Calculated properties

Crystal & Space group & System & Method & Remark & Result \\
\hline
Rh(fcc)/Mo(bcc, 2 ML)/Rh(fcc) stack in the (111)/(110)/(111) orientation & - & films in order from the bottom, supercell of 6/5/6 surface cells, strained ≤ 3% to match, close-packed rows of each film at 19° then 19° to those of the film below, lower and upper leads as twin variants & GGA-PBEsol & the same calculation in r2SCAN missed its lab check; an idealized interface & work of adhesion between the molybdenum and the upper rhodium 5.00 J/m^2 \\
bare (111)-oriented copper surface & - & ordered monolayer of the thiol C12H26S (R-SH → RS* + ½ H2, R = dodecyl), coverage 5.21 molecules nm⁻², 2 per surface cell & optB88-vdW on rev-vdW-DF2 geometries & not checked against measurements; noisy by about 0.05 eV & φ (uncoated substrate) 5.09 eV \\
palladosilicide (Pd2Si) & - & - & RPBE & not checked against measurements & ballistic conductance per unit area across the (0001) plane 0.484 ×10¹⁵ S/m²; ballistic conductance per unit area across the (10-10) plane 0.358 ×10¹⁵ S/m²; ballistic conductance per unit area across the (11-20) plane 0.366 ×10¹⁵ S/m²; ballistic conductance per unit area across the (10-11) plane 0.445 ×10¹⁵ S/m²; orientation-averaged ballistic conductance per unit area 0.402 ×10¹⁵ S/m² \\
H at the coincidence interface of Rh(111) with N-terminated WC-type TaN(0001) & - & one solute atom per 1.00 nm², matched at 16:13 surface cells, rotated by 13.9°, TaN strained by 1.5% and 1.5% & GGA-PBEsol & the same calculation in r2SCAN missed its lab check; an idealized interface, with no sites tried inside the TaN; the fracture surfaces are metastable & change in ideal work of separation per segregant atom, Rice-Wang thermodynamic model, segregant on the TaN fracture surface (negative if embrittling) -1.34 eV \\
dissociation of adsorbed SiF into adsorbed F and Si on Mo(110) & - & - & harmonic transition-state theory on rev-vdW-DF2 & this method missed its lab check on barriers & log10(k_f/s⁻¹) at 200 °C 1.8; log10(k_f/s⁻¹) at 300 °C 3.7; log10(k_f/s⁻¹) at 400 °C 5.0; log10 of the reverse rate coefficient in s⁻¹ per surface site at 300 °C, for unit coverages of the reacting species 5.6 \\
gas-phase oxidative addition Ir(C2H4)Cp + SiH2Cl2 → Ir(SiH2Cl)(C2H4)CpCl & - & - & ωB97X-D3(BJ) & - & Hirshfeld partial charge on the Ir atom of the first reactant 0.16 e; Si–Cl bond length (reacting bond, second reactant) 2.04 Å; Mayer bond order (MBO) of the reactive Si–Cl bond in the second reactant 1.18; Hirshfeld partial charge on the Si atom of the second reactant 0.35 e \\
Ir(CH2CHCH2)(CH2CHCH) adsorbed on the Al/Ir-terminated IrAl(110) surface & - & - & rev-vdW-DF2 & - & minimum adsorbate–surface Ir–Al distance 2.42 Å; shortest adsorbate-surface Ir-Ir bond length 2.75 Å; minimum adsorbate–surface C–Ir distance 2.11 Å; longest Ir-C bond length in the adsorbate 2.26 Å; largest C-C bond length inside the adsorbate 1.48 Å \\
clean Si0.75Ge0.25(001)-(2×1) strained to Si (−1.0%) & - & reaction BH3(g) → BH2* + H* (dissociative adsorption) at the two atoms of one dimer (bare Ge and bare Ge), 2.36 nm² surface cell & r2SCAN+rVV10 & not checked against measurements; one random arrangement of the alloy & energy of adsorption before reaction, with negative values for bound states -1.52 eV; ΔE_rxn from the separated reactants to the product -1.46 eV \\
In-Ga-Zn oxide (amorphous, 1:3:6 metal atomic ratio) & - & O atom (bonded to 1 Ga and 2 Zn; 2.80 Å from the defect) at an O vacancy holding two H (charge 0; as two H on metals; the missing O was bonded to 1 Ga and 3 Zn; nearest metals Ga at 1.9 Å, Zn at 2.0 Å, Zn at 2.0 Å, Zn at 2.3 Å and Ga at 3.4 Å) & LAK on r2SCAN geometries & such values missed their lab check; a learned potential made the glass; the sign means little, as η is near 1 & ¹⁷O QCC (C_Q) 4.03 MHz \\
Ba1 O3 Ti1 & P4mm, #99 & tetragonal perovskite structure, in tension along [100], other stresses relaxed & GGA-PBEsol & in r2SCAN the structure is unstable, or nearly so, even before it's strained & true stress at 1% tensile strain 2.27 GPa; true stress at 2.5% tensile strain 5.41 GPa; true stress at 5% tensile strain 9.85 GPa; true stress at 7.5% tensile strain 13.4 GPa; true stress at 10% tensile strain 16.2 GPa; true stress at 12.5% tensile strain 18.2 GPa \\
amorphous InSnZnO with metal composition In:Sn:Zn = 3:1:2 in atomic ratio & - & - & r2SCAN meta-GGA & a learned potential made the glass; not checked against measurements & fraction of tin atoms in 5-fold coordination 18 %; fraction of tin atoms in 6-fold coordination 82 % \\
low-density amorphous structure of InGaZnO4 at 4.75 grams per cubic centimetre & - & O atom (bonded to 1 In, 1 Ga and 1 Zn at 1.82 to 2.10 Å) (the lower in coupling of 2 such), quenched structure 8, no defects & HSE06 on r2SCAN geometries & such values missed their lab check; a learned potential made the glass & ¹⁷O QCC (C_Q) 5.61 MHz \\